DFT results

## amorphous InGaZnO_x (In/Ga/Zn molar ratio 3/2/1), In atom (bonded to 6 O; to 5 O without the defect; 2.35 Å from the defect) at an O vacancy (charge +2; the missing O was bonded to 1 In and 2 Ga; nearest metals Ga at 1.7 Å, In at 2.3 Å, Ga at 2.9 Å, Ga at 3.0 Å and In at 3.5 Å)
HSE06 on r²SCAN geometries results
remark: such values missed their lab check, which had only other elements; a learned potential made the glass
quadrupole coupling C_Q of ¹¹⁵In: -146 MHz

## interstitial O in amorphous In-Ga-Zn oxide (In:Ga:Zn = 2:3:1), at a site where it rests at charge 0 as a peroxide ion, with O bonded to Ga at 1.97 Å, In at 2.33 Å, In at 2.57 Å, and O bonded to In at 2.28 Å, In at 2.43 Å
DFT-HSE06 results
remark: a learned potential made the glass; not checked against measurements, and a related check on crystals missed; a single hole may be bound too weakly; one site in one model
effective correlation energy U: -0.64 eV

## surface reaction W(CH3)6_ad → W(CH2)(CH3)5_ad + H_ad on Si-terminated WSi2(112) (tetragonal phase) in the presence of 4.8 coadsorbed I per nm², simulation cell of 1.24 nm² in the surface plane
harmonic transition-state theory on r²SCAN+rVV10//rev-vdW-DF2 results
remark: the same calculation in rev-vdW-DF2 missed its lab check on clean surfaces' barriers; the surface itself rearranges; the layer rearranges into a higher form than its reference, and a lower one may exist; a lower path, on which other bonds change too, may exist; only an estimate, as no saddle converged; may be too fast, as any rise to the separated fragments isn't counted
log10 of the forward rate constant in s⁻¹ (200 °C): -13.5
log10 of the forward rate constant in s⁻¹ (300 °C): -9.1
log10 of the forward rate constant in s⁻¹ (400 °C): -6.0
log10 of the reaction probability per collision from the gas (300 °C, if the layer doesn't block it): -22.1

## neutral Si–N hydrolysis of Si(NHSiH3)(NH2)2-NHSiH3 (Si3N4 cluster model) in water, pure water, 3 explicit water molecules added, via the associative pathway
ωB97M-V/SMD//B3LYP-D4 results
remark: this method missed its lab check; in ωB97M-V/SMD it lies below a neighboring minimum, so is no barrier from that side
Gibbs energy of the third transition state relative to the separated reactants (H transfer, 25 °C): 40.0 kJ/mol

## AlH2Cp adsorbed on Al-terminated D023-ZrAl3(110)
detailed balance with unit sticking on RPBE//rev-vdW-DF2 results
remark: the same calculation in rev-vdW-DF2 missed its lab check on binding energies
log10 of the desorption rate constant in s⁻¹ (200 °C): 2.1
log10 of the desorption rate constant in s⁻¹ (300 °C): 4.9
log10 of the desorption rate constant in s⁻¹ (400 °C): 6.8

## ordered Hf0.5Zr0.5O2 (space group Pc), W–F complex (W_Hf–F_O), polar orthorhombic phase, Hf and Zr in alternate (001) planes, charge 0, spin 3/2, on the O site with 2 Hf and 1 Zr at a mean 2.11 Å, about C1 symmetry, nucleus: O with 2 Zr at 2.01 to 2.14 Å and 1 W at 2.06 Å, 2.06 Å from the atom with the most spin
r²SCAN on HSE06 geometries results
net spin on the atom (in its Voronoi cell): 0.113 electrons

## an As vacancy with added F near the interface of Al2O3 on cation-terminated In0.5Ga0.5As(001), 7.9 Å into the In0.5Ga0.5As from interface 1, the upper cation-terminated (001) face of In0.5Ga0.5As against Al2O3
DFT-HSE06 results
remark: one site in one model; this method missed its lab check
isotropic In-115 hyperfine coupling of the atom with the most spin (charge state +1): 1873.1 MHz

## the aqueous cleavage of the Si-O bond of SiF3-OSi(OH)3 (a cluster model of SiO2) by H3PO4, 1 further explicit water, etchant at 1 mol/L, associative path
B3LYP-D4/C-PCM results
remark: this method missed its lab check
Gibbs energy rise at 25 °C (between the two points that set ωB97M-V's barrier): 43.4 kJ/mol

## inward Si diffusion at Ir(111), 1.7 Si atoms/nm², from the most stable surface site to the most stable site 2.15–4.3 Å below the surface
r²SCAN+rVV10 on rescaled rev-vdW-DF2 geometries results
remark: not checked against measurements; the saddle leads to a state with a displaced host atom
overall barrier (without zero-point energy): 4.89 eV

## hexagonal lanthanum sesquioxide (space group P-3m1), Y–Ge complex (Y_La–Ge_La), q = -3
DFT-r2SCAN results
Bader charge of O (mean over 2 atoms 3.4 Å from the defect's centre): -1.41 e
Bader charge of O (one atom 3.6 Å from the defect's centre): -1.34 e
Bader charge of O (one atom 3.8 Å from the defect's centre): -1.38 e
Bader charge of O (one atom 4.0 Å from the defect's centre): -1.40 e
Bader charge of O (one atom 4.1 Å from the defect's centre): -1.37 e
Bader charge of O (one atom 4.5 Å from the defect's centre): -1.46 e

## ordered Mg0.5Zn0.5O (space group Pmc21), In dopant on a Mg site, alloy with ordered site occupancies
DFT-r2SCAN results
Bader charge of the In atom (defect charge +1): 1.84 e

## diamond cubic Si (space group Fd-3m), Te on Si's site next to Zn on Si's site, charge +1, spin 1/2, about Cs symmetry, nucleus: Si with 4 Si at 2.36 to 2.37 Å, 2.36 Å from the atom with the most spin, mean of 2 alike
DFT-HSE06 results
remark: probably depends on the cell's size; the isotropic part lacks core polarization
isotropic ²⁹Si hyperfine coupling a: -3.43 MHz
axial ²⁹Si hyperfine coupling b (A∥ = a + 2b): -4.92 MHz

## rutile SnO2 (space group P42/mnm), Au on Sn's site, charge -1, spin 1, about D2h symmetry, nucleus: O with 2 Sn at 2.02 Å and 1 Au at 2.13 Å, 2.13 Å from the atom with the most spin, mean of 2 alike
PBEsol on HSE06 geometries results
remark: the ground state is unsure
isotropic ¹⁷O hyperfine coupling a: -61.7 MHz
axial ¹⁷O hyperfine coupling b (A∥ = a + 2b): -9.21 MHz
quadrupole coupling eQVzz/h of ¹⁷O: 7.70 MHz
net spin on the atom (in its Voronoi cell): 0.124 electrons

## InGaZnO4 (amorphous, bare surface), N atom (bonded to 2 C and Zr, and to Zn of the surface) of intact adsorbed ZrCp(NMe2)3, 0.86 nm⁻² coverage
PBEsol ΔSCF on r²SCAN+rVV10 geometries results
remark: not checked against measurements; one small patch, and a learned potential made the glass; at best metastable, as a reacted form is lower
core-level N 1s binding-energy shift (relative to N bonded to 2 C and Zr in gaseous ZrCp(NMe2)3, a mean over 3 such atoms): 1.34 eV

## Mo in place of one Al atom 5.7 Å below the Al-terminated NiAl(100) surface
rev-vdW-DF2 results
remark: this method missed its lab check on pure metals; the clean slab may be magnetic
substitution energy (Mo taken from solid Mo, Al returned to solid Al): 2.39 eV

## As2Se3 (amorphous), reaction As-Se + HF → As-F + H-Se of one molecule with one As-Se bond, lowest among the bonds of this kind examined
rev-vdW-DF2 on r²SCAN+rVV10 geometries results
remark: barely checked against measurements; a learned potential made the glass; probably about 0.2 eV too low, to judge by coupled cluster on molecules
transition-state energy (relative to the free gas and the empty glass): 0.45 eV

## H-Ge(110) surface with each top Ge atom singly terminated, etch step (*Ge)(*GeH)Ge(OH)2 + HF(g) → (*Ge)GeF(OH)2 + *GeH2 (HF breaking the Ge-Ge chain bond; once the site has reacted with 1 H2O), periodic slab with a lateral area of 1.36 nm²
r²SCAN+rVV10 results
remark: its k-points omit Γ, so the gap may be too wide
highest occupied level of the slab (before the step, relative to vacuum): -5.01 eV
lowest unoccupied level of the slab (before the step, relative to vacuum): -2.98 eV

## a shorted capacitor of polar (Pca21) Hf0.5Zr0.5O2 (001) between O-ended IrO2(100) electrodes, 8 cation planes thick, ordered alloy, rutile IrO2 strained to fit the film, abrupt single-domain model, polarization counted from cubic fluorite, with 1/2 N added for each outermost cation at its top interface, polarized away from the top interface, at the interface that the polarization points away from
r²SCAN+rVV10 results
remark: not checked against measurements; an electrode reconstructed; the film reconstructed here
areal density of contacts from the film's O to the electrode's O: 1.3 per nm²
shortest length of contacts from the film's O to the electrode's O: 1.45 Å
mean length of contacts from the film's O to the electrode's O: 1.45 Å
areal density of contacts from the film's N to the electrode's Ir: 3.8 per nm²
shortest length of contacts from the film's N to the electrode's Ir: 1.85 Å
mean length of contacts from the film's N to the electrode's Ir: 1.89 Å

## surface step CHNH2* → NH2* + CH* on aluminum/copper-terminated η2-CuAl(001), cell axes b < c < a
harmonic transition-state theory on r²SCAN+rVV10//rev-vdW-DF2 results
remark: the same calculation in rev-vdW-DF2 missed its lab check on barriers
log10 of the forward rate constant in s⁻¹ (200 °C): 3.8
log10 of the forward rate constant in s⁻¹ (300 °C): 5.6
log10 of the forward rate constant in s⁻¹ (400 °C): 6.9
log10 of the backward rate constant in s⁻¹ (300 °C, per site at unit coverages): -3.5

## additional C atom in a-Ta50C25N25, in one cell, at the most stable site, with nearby atoms C 1.46, Ta 2.14, Ta 2.28, Ta 2.39, Ta 2.46, Ta 2.47, Ta 2.68 Å away, without zero-point energy
RPBE on rescaled r²SCAN geometries results
remark: not checked against measurements; a learned potential made the glass
solution energy at the most stable site (per atom, from diamond): -0.37 eV

## Si–N bond cleavage in Si(NH2)2(OH)-NHSiH3 (silicon nitride cluster model) via acid hydrolysis with aqueous H3O⁺, 1 M etchant, 6 more waters treated explicitly, associative channel
r²SCAN-D4/SMD//B3LYP-D4 results
remark: this method missed its lab check; the change with temperature is unreliable; probably overstates the barrier, as another protonated group would leave first; ωB97M-V's Si-N barriers are far below those from measured etch rates
log10 of the Eyring rate per bond in s⁻¹ (80 °C, 1 mol/L of etchant): 4.1
log10 of the Eyring rate per bond in s⁻¹ (160 °C, 1 mol/L of etchant): 5.8

## aqueous [Bi(C2H8N2)(OH)(H2O)4]²⁺ ion, distorted pentagonal bipyramidal, singlet, ligand bound by 2 amine N; ligand, in any protonation state: ethylenediamine
B3LYP-D4/C-PCM with no outer waters results
O-H bond length of the most positive H: 0.972 Å
zero-point energy: 583.7 kJ/mol
coordination number of Bi: 7

## 4H-SiC(0001):H (1 H per top Si), etch step (*C)2Si(OH)2 + H2O(g) → (*C)Si(OH)3 + *CH (H2O breaking the Si-C back bond; once the site has reacted with 1 H2O), periodic slab with a lateral area of 0.98 nm²
r²SCAN+rVV10 results
remark: on the hexagonally stacked one of this polytype's two terraces
Si-O distance at the transition state (a bond that the reaction forms): 1.76 Å
C-H distance at the transition state (a bond that the reaction forms): 2.14 Å
O-H distance at the transition state (a bond that the reaction breaks): 1.00 Å
Si-C distance at the transition state (a bond that the reaction breaks): 3.23 Å
lower bound on the transition state's imaginary frequency: 433 cm-1

## C (space group Fd-3m), Os on C's site, charge +1, spin 1/2, about D2d symmetry, nucleus: Os with 12 C at 1.83 to 2.59 Å, part of the defect and with the most spin
DFT-HSE06 results
net spin on the atom (in its Voronoi cell): 0.727 electrons
net s spin on the atom (in its PAW sphere): 0.071 electrons
net p spin on the atom (in its PAW sphere): 0.003 electrons
net d spin on the atom (in its PAW sphere): 0.742 electrons
net f spin on the atom (in its PAW sphere): -0.007 electrons

## molybdenum (Mo) (space group Im-3m), randomly distributed substitutional V on Mo sites, defect-to-lattice-site ratio 6.0:100, frozen ions, orientationally averaged
PBEsol + Kubo-Greenwood results
remark: the extrapolation to zero broadening is over 20% unsure
residual resistivity: 1.5 μΩ cm
residual resistivity per defect concentration: 0.25 μΩ cm per % of sites

## Al diffusion along the coincidence interface of Rh(111) with Al-terminated α-Al2O3(0001), periodic interface cell with 3:1 surface cells, 30° between the lattices, Al2O3 strain -2.2% × -2.2%
RPBE results
remark: the same calculation in r2SCAN missed its lab check; an idealized interface; the cell's two interfaces act on each other across the thin layer
migration barrier of the pair of substitutional Al and a vacancy on Rh sites (along [-101]): 1.36 eV
migration barrier of the pair of substitutional Al and a vacancy on Rh sites (along [1-21]): 1.36 eV
migration barrier of the Al interstitial or interstitialcy (along [-101]): 1.49 eV
migration barrier of the Al interstitial or interstitialcy (along [1-21]): 1.49 eV

## undercoordinated In with one dangling bond, two bonds to P and one to O near the interface of HfO2-capped, In-terminated InP(001), 0.9 Å into the InP from interface 2, the lower cation-terminated (001) face of InP against HfO2, total charge 0, reaction: In-H → bare In + H in a nearby bond
r²SCAN + harmonic transition-state theory results
remark: one path at one site in one model; the bonds that change differ from those named; the products have a lower arrangement; only H's modes are counted; no tunnelling; not checked against measurements
kinetic isotope effect on the reverse rate, hydrogen over deuterium (at 125 °C): 2.4
kinetic isotope effect on the reverse rate, hydrogen over deuterium (at 400 °C): 1.8

## amorphous In-Ga-Zn oxide (In:Ga:Zn = 3:1:1), O atom (bonded to 2 In, 1 Ga and 1 Zn; 3.82 Å from the defect) at interstitial H (charge -1; as H on metal; nearest metals In at 1.8 Å, In at 2.3 Å, In at 2.7 Å, In at 3.0 Å and Ga at 3.2 Å)
HSE06 on r²SCAN geometries results
remark: such values missed their lab check; a learned potential made the glass; usually not the lowest form at this charge
quadrupole coupling C_Q of ¹⁷O: 3.15 MHz

## vacancy-compensated C-doped Hf0.5Zr0.5O2 (monoclinic, P21/c) with 3.12% C on anion sites and 3.12% vacancies on O sites, 0 GPa, Hf16Zr16C2O60 quasirandom supercell, single configuration
DFT-PBEsol results
remark: not checked against measurements
mean optical permittivity: 5.39

## amorphous GaZnO_x (Ga/Zn = 1/2), O atom (bonded to 1 Ga and 2 Zn; 3.72 Å from the defect) at interstitial H (charge -1; as H on metal; nearest metals Ga at 1.6 Å, Zn at 2.9 Å, Zn at 3.1 Å, Ga at 3.2 Å and Zn at 3.4 Å)
DFT-r2SCAN results
remark: not checked against measurements; a learned potential made the glass; usually not the lowest form at this charge; without the cell's charged background, about 0.2 eV higher per unit of positive charge; with the core hole its sign may differ
initial-state O 1s binding-energy shift (relative to its element's mean in the defect-free film): -0.13 eV
initial-state O 1s binding-energy shift (relative to the same atom without the defect): 0.02 eV

## H2 adsorbed on Ru(0001) precovered with 1.9 Me-amd per nm², 1.59 nm² cell, Me-amd: N,N'-dimethylacetamidinate
rev-vdW-DF2 results
remark: this method missed its lab check on clean surfaces; it may split as it lands; the clean surface's cell may differ in width
change in adsorption energy from the clean surface (positive if weaker): 0.04 eV

## substitutional tungsten (W_Ga) with additional hydrogen near the a-HfO2/a-InGaZnO4 heterointerface, within non-crystalline InGaZnO4, 2.8 Å from interface no. 1
DFT-r2SCAN results
remark: one site in one model; includes a wider rearrangement of the stack; an unsure charge correction; its depth differs with its charge; not checked against measurements
passivation reaction energy (negative if exothermic) exchanging atoms with H2 molecules (Fermi level at mid-gap of amorphous InGaZnO4): -1.49 eV